First-principles data

vdW-DF2 gives spinel MnFe2O4 an incompressibility of 141 GPa. Experiment gives it a bulk modulus of 185 GPa (spinel).